DFT results

## calcium hexafluorozirconate (No. 67), neutral Ca-on-Zr antisite (CaZr), supercell of 32 atoms
HSE06 results
remark: doubtful: the cell's symmetry or starting geometry may have kept it from a lower structure
calculated largest eigenvalue gap in the neighborhood of the Fermi level: 7.369 eV
calculated highest occupied to lowest unoccupied eigenvalue gap: 0.355 eV
largest on-site spin moment: 0.403 μ_B

## Rh3Ni (No. 47), (110)-oriented surface, d_slab = 6.5 Å
v2-sregTM results
remark: doubtful
WF: 5.09 eV

## Be2In4SiGeN8 (No. 38)
r²SCAN+D3(BJ) results
electron effective mass: 0.19 m₀

## Sc2RuSn (P4/mmm)
HSE06 results
remark: doubtful
electronic density of states near the Fermi level (within about 0.2 eV): 0.253 states/eV per atom

## SrLa3Rh8 (No. 160), neutral Sr-on-La antisite (SrLa) (next to 1 La, 12 Rh and 3 Sr), 36-site supercell, all Δμ = 0 relative to the elemental phases
r²SCAN+SOC results
remark: doubtful: it includes the strain energy of another functional's geometry
E_f: 1.28 eV

## Ti4Mo3Al9 (No. 123), neutral vacancy on the Ti sublattice (VTi) (site 2 of 3), supercell of 32 atoms
MS-PBEl results
electronic density of states near the Fermi level (within about 0.4 eV): 0.602 states/eV per atom

## Sc2Se (No. 62), (100)-oriented surface, d_slab = 10.8 Å
PBEsol results
electronic density of states near the Fermi level (within about 0.2 eV): 1.045 states/eV per atom

## Ti8Co7Ir (I4/mmm)
PBEsol results
E_f: -0.47 eV per atom